Simulation summary

1. AlFe2V (space group P4/mmm, tetragonal): TPSS density of states within about 0.2 eV of the Fermi level 0.437 states/eV per atom, mean Fermi velocity 1.902 10⁵ m/s
2. Hf5RhRu4 (space group P4/mmm, tetragonal): PBEsol density of states within about 0.2 eV of the Fermi level 0.376 states/eV per atom
3. TiNb5NiPt (space group Pmm2): r2SCAN+SOC density of states within about 0.2 eV of the Fermi level 0.768 states/eV per atom
4. Co3Ga2Zn2 (space group R-3m, rhombohedral), with the lattice vectors of Co3Ga2Al2: SOGGA (remark: doubtful: the average over energy may be far from the value at the Fermi level itself, and can even change the other way) density of states within about 0.2 eV of the Fermi level 0.823 states/eV per atom
5. C2Co6GaMg (space group Fm-3m, cubic), -3% uniaxial strain parallel to [111]: BEEF-vdW density of states within about 0.2 eV of the Fermi level 0.652 states/eV per atom, spin polarisation near the Fermi level -40.14 %, largest spin moment on one atom 0.221 μB
6. Al4CuRh (space group Cmmm, orthorhombic): mBEEF density of states within about 0.2 eV of the Fermi level 0.116 states/eV per atom
7. Ba2Cu2AsSbF2 (space group P4mm), +1.2% biaxial strain in the (001) plane: r2SCAN density of states within about 0.2 eV of the Fermi level 0.343 states/eV per atom, mean in-plane stress, positive in tension 0.898 GPa
8. C2NbTa (space group P-3m1, trigonal): PBEsol (remark: doubtful) density of states within about 0.2 eV of the Fermi level 0.492 states/eV per atom
9. MoNiAg2Al6 (space group Amm2), -1% uniaxial strain along [100]: MS-PBEl density of states within about 0.2 eV of the Fermi level 0.300 states/eV per atom
10. AlFe2Ti (space group P4/mmm, tetragonal), ε_biax = -2.25% in the (100) plane: WC density of states within about 0.2 eV of the Fermi level 1.202 states/eV per atom, mean Fermi velocity 2.010 10⁵ m/s, spin polarisation near the Fermi level -11.11 %, largest spin moment on one atom 0.085 μB
11. Cd2SnPbP3Bi (space group P1): PBEsol density of states within about 0.2 eV of the Fermi level 0.049 states/eV per atom
12. Zr3TaC2N2 (space group R-3m), +1% biaxial strain in the (0001) plane: mTASK density of states within about 0.2 eV of the Fermi level 0.268 states/eV per atom
13. N2NbV (space group Pmm2, orthorhombic), +1.5% strain along the [010] axis, no transverse cell relaxation: TPSS density of states within about 0.2 eV of the Fermi level 0.128 states/eV per atom
14. Nb8Re (space group I4/mmm, tetragonal), under 8 GPa: r2SCAN density of states within about 0.2 eV of the Fermi level 1.034 states/eV per atom
15. Cu6GaSb (space group Pmm2, orthorhombic), under 15 GPa: PBEsol density of states within about 0.2 eV of the Fermi level 0.250 states/eV per atom
16. AlAsGa3Sb3 (space group R3m, rhombohedral): PBEsol density of states within about 0.2 eV of the Fermi level 0.037 states/eV per atom
17. Ag3AlCu3 (space group R3m, rhombohedral): PBEsol density of states within about 0.2 eV of the Fermi level 0.273 states/eV per atom
18. Co4Fe3Pd3 (space group P3m1, trigonal): HSE06 density of states within about 0.2 eV of the Fermi level 0.349 states/eV per atom, spin polarisation near the Fermi level -35.38 %, largest spin moment on one atom 3.216 μB
19. Hf2Mn3Re (space group R-3m, rhombohedral): SCAN (remark: doubtful) density of states within about 0.2 eV of the Fermi level 0.583 states/eV per atom, spin polarisation near the Fermi level 31.69 %, largest spin moment on one atom 2.064 μB
20. HfV3Cd2C2 (space group P3m1): r2SCAN (remark: doubtful: the average over energy may be far from the value at the Fermi level itself, and can even change the other way) density of states within about 0.2 eV of the Fermi level 0.604 states/eV per atom
21. GaSiZr6 (space group P-6m2, hexagonal): SCAN density of states within about 0.2 eV of the Fermi level 0.580 states/eV per atom
22. AlAu3 (space group Immm, orthorhombic): r2SCAN+rVV10 density of states within about 0.2 eV of the Fermi level 0.222 states/eV per atom, mean Fermi velocity 9.959 10⁵ m/s
23. VCu2 (space group Immm): PBEsol density of states within about 0.2 eV of the Fermi level 0.751 states/eV per atom, mean Fermi velocity 2.573 10⁵ m/s
24. Ta5V3 (space group P4/mmm, tetragonal), (001) in-plane biaxial strain of +2%, no out-of-plane cell relaxation: PBEsol density of states within about 0.2 eV of the Fermi level 1.648 states/eV per atom, mean in-plane stress, positive in tension 8.198 GPa